First-principles data

## Ba2CuZn (space group Amm2), (010) surface, 14.0 Å film
MACE-MPA-0 (machine-learned potential) results
surface energy per unit area: 0.37 J m⁻²

## In3AlAs4 (space group P3m1), neutral In-on-Al antisite, 32-atom cell, from the pure elements
optB86b-vdW results
remark: doubtful: it includes the strain energy of another functional's geometry
ΔE_f: 0.52 eV